DFT results

Q: What does LAK on r2SCAN geometries give for an In atom (neighbours O at 2.09, 2.10, 2.11, 2.12 and 2.15 Å; nearest metal Zn at 2.97 Å; 4.78 Å from the defect) at an O vacancy (charge +1; the missing O was bonded to 1 In and 2 Zn; nearest metals In at 1.9 Å, Zn at 2.4 Å, Zn at 2.7 Å, Ga at 3.2 Å and Ga at 3.4 Å) in amorphous InGaZnO4 of low density (4.75 g/cm³) (remark: a learned potential made the glass; this form is never the stable one in HSE06)?
A: The s-projected atomic spin population (PAW sphere) is 0.005 electrons, the spin-up minus spin-down p occupancy of the atom's PAW sphere is 0.000 electrons and the local d spin magnetization in the PAW sphere is 0.000 electrons.